Formula; Space group; Case; Functional; Remark; Result
Ti3Nb2Al2; R-3m; neutral Al antisite on the Ti site (AlTi) (next to 4 Al, 6 Nb and 4 Ti), supercell size: 28 atoms, reference: pure elements; DFT (PBEsol); -; formation energy -0.37 eV
Pd5Al6; C2/m; (110) surface, thickness t = 11.0 Å; HSE06 hybrid DFT; -; work function φ 4.23 eV
Pd4Au5; Immm; -; DFT (PBEsol); without LO-TO splitting; highest-frequency Γ mode without LO–TO splitting 183 cm-1
Ca5Ga; P4/mmm; (110) surface, 5.3 Å film; r2SCAN meta-GGA; -; electronic density of states near the Fermi level (within about 0.2 eV) 0.905 states/eV per atom
TaW2; I4/mmm; neutral interstitial N atom (N(i)), simulation box of 27 atoms; DFT (PBEsol); -; electronic density of states near the Fermi level (within about 0.4 eV) 0.376 states/eV per atom
VCoSi; Pnma; (001) surface, thickness t = 13.5 Å; optPBE-vdW; -; work function φ 4.46 eV
Zr2Ti3N5; Immm; -; PET-OMat-S (machine-learned potential); -; "shear modulus (VRH average) 133.7 GPa; Young's modulus E in the Hill approximation 340.5 GPa; polycrystalline Poisson's ratio ν (Hill average) 0.274; longitudinal wave speed cL in a polycrystal 8.368 km/s; S-wave velocity of the polycrystalline material 4.670 km/s; θD from elastic constants 701.8 K"
TiPtSi; Pnma; neutral interstitial Li atom (Li(i)), simulation box of 24 atoms; HSE06 hybrid DFT; -; computed E_gap (HOMO-LUMO) 0.000 eV
Be6Hg2Mg3ZnTe12; Cm; -; r2SCAN+SOC; doubtful: it includes the strain energy of another functional's geometry; Be3HgZn2Te6–Be3HgMg2Te6 mixing energy (P3m1 endmembers as reference) 2.493 meV atom⁻¹
FeNi2; Cmcm; (001) surface, thickness t = 8.7 Å; HISS; doubtful: the cells may be in different spin or electronic states, so their differences needn't come from the stated change; magnetic moment 1.67 μB per atom
LaPtAlSi2; I4mm; -; HSE06 hybrid DFT; -; computed band gap 0.00 eV
NbMo2; I4/mmm; (001) surface, thickness t = 4.8 Å; DFT (PBEsol); -; electronic density of states near the Fermi level (within about 0.2 eV) 2.050 states/eV per atom
SnGe5; P1; -; DFT (PBEsol); -; electronic density of states near the Fermi level (within about 0.4 eV) 0.066 states/eV per atom
Hf3Si3N8; C2; In substituting for Si (InSi) (site 2 of 2), on 1 of 6 sublattice sites; r2SCAN meta-GGA; -; "total magnetic moment per cell 0.999 Bohr magnetons; highest spin moment of any atom 0.185 Bohr magnetons"
TiPd2; I4/mmm; In substituting for Pd, 1 in 18; HSE06 hybrid DFT; -; energy of substitution -0.12 eV
Y2FeIr4P3; C222; -; HSE06 hybrid DFT; -; "electronic density of states near the Fermi level (within about 0.4 eV) 0.220 states/eV per atom; spin polarization near the Fermi level -9.62 %; highest spin moment of any atom 3.115 Bohr magnetons"
In3GaAl3P7; Imm2; neutral In vacancy defect (VIn) (site 3 of 3), supercell size: 28 atoms, reference: pure elements; r2SCAN meta-GGA; -; formation energy 4.75 eV
Pt2NiSi4; R-3m; -; HISS; -; computed band gap 0.00 eV
AuCuSn2; P-1; -; vdW-DF-cx; -; electronic density of states near the Fermi level (within about 0.4 eV) 0.363 states/eV per atom
BaLaAu2Zn2; P-3m1; -; r2SCAN meta-GGA; -; ΔEf -0.66 eV atom⁻¹
Ag4Cu; P4/nmm; (100) surface, thickness t = 11.4 Å; AM05; doubtful: it includes the strain energy of another functional's geometry; γ_surf 1.32 J m-2
Ga4Al2PAs5; R3; Bi substituting for As (site 2 of 3), 1 in 20; r2SCAN meta-GGA; -; energy of substitution 1.40 eV
Sc6Ag5Cu; Immm; -; HSEsol; -; electronic density of states near the Fermi level (within about 0.4 eV) 0.572 states/eV per atom
La4PdAg3; Pmm2; neutral native La interstitial (La(i)), supercell size: 32 atoms, reference: pure elements; r2SCAN+SOC; doubtful: it includes the strain energy of another functional's geometry; formation energy 1.50 eV